DFT results

[RS-DDH] AlGaIn₃P₅ (C222₁): calculated VBM–CBM gap = 1.83 eV
[PBEsol] GeO₂, (001)-oriented film, ca. 10 Å thick, outermost oxygen exchanged for selenium: calculated VBM–CBM gap = 1.72 eV
[optB88-vdW] (101̄0)-oriented As₂FeNb₆ surface (P6̄2m), film thickness 18.3 Å: WF = 3.85 eV
[PET-OMAD-S (machine-learned potential)] C₂NTi₆ (P4₂/mnm) (remark: without LO-TO splitting): ω_max(Γ) = 700 1/cm
[SevenNet-l3i5 (machine-learned potential)] gahnite (Al₂O₄Zn), Be(Zn), 1 of 8 replaced: substitutional energy = -1.78 eV
[PET-OMat-S (machine-learned potential)] SiTa₂ (I4/mcm), K(Ta), 1 of 16 replaced: substitutional energy = 6.28 eV
[SevenNet-l3i5 (machine-learned potential)] BIrNSr (P4/nmm), O(N), 1 of 8 replaced: substitutional energy = -3.28 eV
[BEEF-vdW] BrH₂Lu (R3̄m), 2D sheet, 1-layer: VBM depth below vacuum = 5.35 eV
[r2SCAN] Al₅Mn (P6̄2m), neutral Vac(Al) (next to 10 Al and 2 Mn), Mn-rich environment, 36 atoms per supercell (remark: doubtful: the cells may be in different spin or electronic states, so their differences needn't come from the stated change): ΔEf = 0.02 eV
[r2SCAN] Al₃SnV₁₂ (Fm3̄): mean density of states in a window of roughly ±0.4 eV centred on EF = 1.322 states/eV per atom
[HSE06] Zr3Mn2Au (P4/mmm), (110) surface, 8.9 Å film: calculated VBM–CBM gap = 0.00 eV
[vdW-DF3-opt2] NTi₃Zn₂ (P4₁32) (remark: doubtful: it includes the strain energy of another functional's geometry): enthalpy of formation = -0.84 eV per atom
[r2SCAN] CoAu2CuSn4 (P3m1), neutral Au vacancy (next to 1 Au, 1 Cu and 6 Sn), 32-atom cell, from the pure elements: ΔEf = 0.80 eV
[HSE03] pyrite-type O₂Pb (Pa3̄), Co(Pb), 1 of 8 replaced (remark: doubtful): total spin moment per cell = 1 Bohr magnetons, maximum local spin moment = 1.157 Bohr magnetons
[HSE06] Cl₂MnO₂Sn₂, Te(Cl) in a sheet, 1 of 10 replaced (remark: not the ground state; doubtful: the step to a band edge, which was taken from another method's bands, may not hold here): calculated width of the largest electronic gap close to EF = 2.195 eV
[HSE06] (112̄0)-oriented Ni₂RhTe₆ surface (P3̄1m), film thickness 10.1 Å: WF = 4.94 eV
[PBEsol] HfTa3Si2 (Fmm2): V/N = 16.3 Å^3/atom
[TM] (010)-oriented PSbSnZn surface (Cc), film thickness 12.7 Å (remark: doubtful: it includes the strain energy of another functional's geometry): surface energy = 0.62 J/m^2
[AM05] IrSn₂ (Fm3̄m), Bi(Sn), 1 of 16 replaced: mean density of states in a window of roughly ±0.4 eV centred on EF = 0.437 states/eV per atom
[r2SCAN] NbRuCu (I4mm), Ti substituting for Nb, 1 in 9: mean density of states in a window of roughly ±0.4 eV centred on EF = 0.461 states/eV per atom
[PBEsol] BeHgS2 (Pmn21) (remark: without LO-TO splitting): ω_max(Γ) = 561 1/cm
[r2SCAN+SOC] (112̄0)-oriented PTeY₂ surface (P6₃/mmc), film thickness 8.1 Å (remark: doubtful: it includes the strain energy of another functional's geometry): surface energy = 1.18 J/m^2
[SOGGA] GaLaRh (P4/nmm): mean density of states in a window of roughly ±0.4 eV centred on EF = 0.717 states/eV per atom
[PBEsol] Hf3TiSe8, neutral Se vacancy (site 2 of 4) in a sheet, 36-atom cell: WF = 4.97 eV